- In<sub>2</sub>SnO<sub>5</sub> (space group Cmcm, no. 63), (001) facet, 5.2-Å-thick slab: DFT (r2SCAN) electron affinity 4.45 eV
- BeZnS<sub>2</sub> (space group Pmc2<sub>1</sub>, no. 26): HSEsol conduction-band effective mass 0.41 mₑ
- orthorhombic MnNiGe, (010) facet, 5.4-Å-thick slab: N12 (remark: doubtful: it includes the strain energy of another functional's geometry) surface energy σ 2.31 J m⁻²
- Ca<sub>4</sub>N<sub>2</sub>ClI (space group R-3m, no. 166), arsenic substitutional on nitrogen (As<sub>N</sub>), 1 of 8 replaced: hybrid DFT (HSE06) ΔE<sub>sub</sub> 0.26 eV
- NiAs-type AuSn: DFT-LDA electronic DOS in a window of about ±0.4 eV centered on the Fermi energy 0.330 states/eV per atom
- MgTiFe<sub>4</sub> (space group F-43m, no. 216), niobium substitutional on titanium (Nb<sub>Ti</sub>), 1 of 4 replaced: DFT (PBEsol) (remark: doubtful) electronic DOS in a window of about ±0.4 eV centered on the Fermi energy 0.789 states/eV per atom, spin polarization P close to the Fermi level 4.82 %, net spin magnetization integrated over the cell 21.31 μ_B, maximum site-projected spin moment 1.605 μ_B
- KNa2YCl6 (space group R3), neutral Cl vacancy (site 1 of 2), 30-atom cell, from the pure elements: DFT (PBEsol) E<sub>f</sub> 4.52 eV
- BeZnSiGeAs4 (space group I-4): Hartree-Fock mean atomic volume 21.5 Å³/atom
- beryllium diphosphide (BeP<sub>2</sub>) (space group P2<sub>1</sub>/c, no. 14), neutral beryllium antisite on the phosphorus site (Be<sub>P</sub>) (site 2 of 4), supercell of 24 atoms, under beryllium-rich conditions: MACE-MPA-0 (machine-learned potential) E<sub>f</sub> 1.38 eV
- CsRbAg<sub>2</sub>ZrTe<sub>4</sub> (space group P2, no. 3), neutral silver monovacancy (V<sub>Ag</sub>) (site 2 of 2), 36-atom host supercell, chemical potentials taken from the elemental phases: r2SCAN+rVV10 E<sub>f</sub> 1.28 eV
- Sb<sub>2</sub>STe<sub>2</sub>, atomically thin sheet: hybrid DFT (HSE06) computed largest eigenvalue gap in the neighborhood of the Fermi level 1.378 eV, computed electronic gap between occupied and empty levels 1.378 eV
- Ag<sub>5</sub>PS<sub>4</sub>Cl<sub>2</sub> (space group Cm, no. 8), neutral silver self-interstitial (Ag<sub>i</sub>), 36-atom host supercell, chemical potentials taken from the elemental phases: DFT (PBEsol) E<sub>f</sub> 1.68 eV
- δ1-molybdenum mononitride: PBEsol+DMFT largest paramagnetic-state d-shell local moment at long times 0.083 μ_B, highest instantaneous on-site magnetic moment of the d electrons 1.697 μ_B
- FeIrB, film, in (100) orientation,, film thickness ~8 Å, plane indexed on the ordered lattice, Ru replacing the outermost Fe atoms: DFT (PBEsol) electronic DOS in a window of about ±0.2 eV centered on the Fermi energy 0.700 states/eV per atom, spin polarization P close to the Fermi level -16.67 %, maximum site-projected spin moment 2.444 μ_B
- TiNiSi4 (space group C2/m), neutral Ti vacancy, 36-atom cell: HISS electronic DOS in a window of about ±0.4 eV centered on the Fermi energy 0.239 states/eV per atom
- Li<sub>3</sub>UO<sub>4</sub> (space group I4/mmm, no. 139): TASK maximum site-projected spin moment 1.156 μ_B
- BeNaAgSiSe<sub>4</sub> (space group I-4, no. 82): PET-OMat-S (machine-learned potential) Voigt–Reuss–Hill shear modulus 13.08 GPa, Young's modulus E in the Hill approximation 35.71 GPa, c<sub>11</sub> 72.03 GPa, c<sub>12</sub> 37.30 GPa, c<sub>13</sub> 37.59 GPa, c<sub>33</sub> 43.73 GPa
- AlPS4 (space group C2/m), neutral P interstitial, 48-atom cell, from the pure elements: r2SCAN+rVV10 E<sub>f</sub> 2.46 eV
- NbTi5O12 (space group C2/m), neutral Ti vacancy (site 3 of 3), 36-atom cell: r2SCAN+D3(BJ) electronic DOS in a window of about ±0.4 eV centered on the Fermi energy 0.337 states/eV per atom
- BaTa<sub>2</sub>Se<sub>3</sub>S<sub>3</sub> (space group Cm, no. 8): rSCAN computed energy gap 1.22 eV
- TiTaNb<sub>2</sub>N<sub>4</sub> (space group P4mm, no. 99): hybrid DFT (HSE06) electronic DOS in a window of about ±0.4 eV centered on the Fermi energy 0.354 states/eV per atom
- AgCu<sub>2</sub>Cl<sub>4</sub> (space group P-42m, no. 111), mercury substitutional on copper (Hg<sub>Cu</sub>), 1 of 8 replaced: hybrid DFT (HSE06) (remark: doubtful: the cells may be in different spin or electronic states, so their differences needn't come from the stated change) electronic DOS in a window of about ±0.4 eV centered on the Fermi energy 0.147 states/eV per atom, spin polarization P close to the Fermi level -77.69 %, maximum site-projected spin moment 0.580 μ_B
- RbBrF<sub>2</sub> (space group R-3m, no. 166), (11-20) facet, 4.6-Å-thick slab: optB88-vdW (remark: doubtful: it includes the strain energy of another functional's geometry) surface energy σ 0.22 J m⁻²
- V3Cr2Al2 (space group R-3m), neutral Cr vacancy, 28-atom cell: rVV10 electronic DOS in a window of about ±0.4 eV centered on the Fermi energy 1.076 states/eV per atom, spin polarization P close to the Fermi level 2.19 %, net spin magnetization integrated over the cell 2.941 μ_B, maximum site-projected spin moment 0.879 μ_B